First-principles data

[rev-vdW-DF2] Br atom transfer from adsorbed MoBr2 to the Si-terminated (112) surface of tetragonal MoSi2, leaving MoBr* (remark: this method missed its lab check): activation energy (Ea) relative to the adsorbed reactant state = 0.53 eV
[ωB97X-D3(BJ)] gaseous InMe2(NCO), name: (isocyanato)dimethylindium: indium–carbon distance (centre to ligand) = 2.123 Å, interatomic distance d(In-N) = 2.070 Å, C–In–C valence angle = 140 deg, smallest C–In–N bond angle = 109 deg, maximum C-In-N angle = 111 deg
[DFT (r2SCAN)] amorphous In-Ga-Zn oxide (In:Ga:Zn = 1:4:1), Ga atom (bonded to 4 O; 3.55 Å from the defect) at an O vacancy (charge +2; the missing O was bonded to 1 In and 2 Ga; nearest metals Ga at 1.7 Å, Ga at 2.1 Å, In at 2.8 Å, Zn at 3.0 Å and Ga at 3.4 Å) (remark: not checked against measurements; a learned potential made the glass; without the cell's charged background, about 0.2 eV higher per unit of positive charge; with the core hole its sign may differ): Ga 1s BE shift (initial state only) vs. mean Ga BE of the defect-free film = 0.10 eV, initial-state contribution to the Ga 1s binding energy shift, referenced to the same atom with no defect present = -0.27 eV
[HSE06 at r2SCAN's lattice] HfSiO4 (I41/amd, tetragonal), P-H pair (P_Si–H_i), charge 0, Cs symmetry, local vibrational mode: the highest of 6, mainly a stretch of P-H (remark: rough, as the stretch pulls hard on its neighbours): harmonic vibrational frequency = 2654 1/cm
[r2SCAN+rVV10] otherwise clean GaN(10-10) under −3.0% in-plane strain, reaction H* + H* → H2(g) (recombinative desorption) at two bonded surface atoms (Ga-H and N-H), 1.24 nm² surface cell: zero-point correction to the activation barrier = -0.16 eV, change in the reaction energy on including ZPE, with the products fully separated = -0.24 eV
[rev-vdW-DF2] pristine Cu2O(111), ordered monolayer of the phosphonic acid C4H11O3P (R-PO(OH)2 → RPO3H* + H*, R = butyl, H* on a surface anion), 4.84 molecules/nm², 3 per cell (remark: a non-stoichiometric surface may be more stable; not every molecule is bonded to the surface; protons moved, so the layer isn't quite the equation's product; includes a rearrangement of the surface): number of tail bonds in the gauche conformation = 0 per cell, mean count of surface attachment bonds = 1 per molecule, average O–Cu bond length (molecule–surface) = 2.02 Å
[LAK on r2SCAN geometries] a-In2O3, O atom (bonded to 4 In; 2.76 Å from the defect) at an O vacancy holding one H (charge +1; as H on metal; the missing O was bonded to 3 In; nearest metals In at 2.0 Å, In at 2.2 Å, In at 2.5 Å, In at 3.2 Å and In at 3.7 Å) (remark: such values missed their lab check; a learned potential made the glass): ¹⁷O quadrupolar coupling constant C_Q = -3.23 MHz
[r2SCAN+rVV10//rev-vdW-DF2] RhF* → Rh* + F* on B-precovered Rh(111) (23.8 B/nm²), surface cell area 1.01 nm² (remark: this method puts whole depositions too far uphill; the surface itself rearranges; a bond is so stretched that an adsorbate may be little more than its pieces; the layer rearranges into a lower form than its reference; an adsorbed state may be short-lived; the layer has a lower arrangement that the search missed; the slab's lower magnetic state isn't used): reaction energy with each species adsorbed separately = -1.61 eV
[DFT-PBEsol] P42/nmc-phase ZrO2 whose cation sites are 6.25% Sr and whose O sites are 3.12% vacant, the vacancies compensating the dopant, in-plane lattice fixed to the polar phase's (111) plane at 0% biaxial strain, most stable orientation of this phase, one Zr30Sr2O62 special quasirandom structure (remark: not checked against measurements): mean electronic dielectric constant = 5.42
[r2SCAN+rVV10] freestanding (011)-oriented monoclinic ZrO2 (P21/c) thin film with a thickness of 4 cation layers, pristine surface (remark: not checked against measurements): surface energy (mean of both faces) = 1.73 J/m2, ΔE vs. bulk monoclinic (P21/c) = 1025.8 meV per cation, absolute value of the vacuum-level discontinuity across the film = 0.00 eV
[DFT-PBEsol] wurtzite AlN co-doped with Ca (8.33% of cation sites) and Hf (8.33% of cation sites), fully relaxed, single Al40Ca4Hf4N48 SQS (remark: the same calculation in r2SCAN+rVV10 missed its lab check): thickness-mode electromechanical coupling coefficient kt² = 10.8 %
[ωB97M-V/SMD//B3LYP-D4 with no outer waters] [Ce(C2H5NO2)(OH)(H2O)5]³⁺ dissolved in water, distorted dodecahedral, singlet, ligand bound by 2 carboxyl O, protonated at amine N; ligand, in any protonation state: glycinate: min. Wiberg BO for Ce–O(carboxyl) = 0.40, maximum bond order (Wiberg) between Ce and a coordinated carboxyl O = 0.44, Wiberg index W_Ce–OH = 1.39, WBI_min(Ce–OH2) = 0.37, maximum Ce–OH₂ Wiberg bond index = 0.40
[r2SCAN+rVV10//rev-vdW-DF2] Ti7Br16 (Pnnm, orthorhombic) (remark: not checked against measurements; has imaginary modes; open d shells are described poorly without a U): enthalpy of formation at 298 K from solid Ti and Br2 gas at 1 bar (harmonic approximation) = -1.603 eV/atom
[r2SCAN on r2SCAN+rVV10 geometries] clean Si0.5Ge0.5(100)-p(2×2) with buckled dimers, surface Ge atom (bonded to 3 Si, and to Si of the adsorbate; 0.5 Å below the adsorbate-free surface's top heavy atom) beside reacted SiHCl3 (split into Cl2HSi (on Ge) and Cl (on Si)), adsorption density 0.82 nm⁻² (remark: one random arrangement of the alloy; other products may be lower): Bader effective charge of germanium in the ground state = -0.33 e, Q_Bader of Ge (final state, incl. core-hole charge) = -1.11 e
[r2SCAN molecular dynamics] rearranged form of α-cristobalite SiO2(101) with NH2, recoil ejection of NH2 from the surface, T = 0 K, supercell area 1.63 nm², outward normal recoil of the whole NH2 species, with its N atom 0.89 Å deeper than the topmost atom and 1 N–Si bond to the surface (remark: not checked against measurements): estimated outward kinetic energy Ek retained by NH2 after ejection by a recoil of 6.516 eV = 0.30 eV, estimated outward kinetic energy Ek retained by NH2 after ejection by a recoil of 7.565 eV = 1.51 eV
[r2SCAN+rVV10] 6-atom Rh cluster on hydroxylated α-Al2O3(0001), with 15.3 bridging OH per nm², unreacted adsorbed state (remark: this method missed its lab check; the flat form isn't level): energy of the heaped or upright form less the flat-lying form = -2.59 eV